monoclinic HfO2 (P21/c), F_{O}-C_{O} associate by hybrid DFT (HSE06) (remark: C_O–F_O(+7) has rearranged away from the named sites; C_O–F_O(+7) may not be converged) -> total spin moment for q = +7 0 μB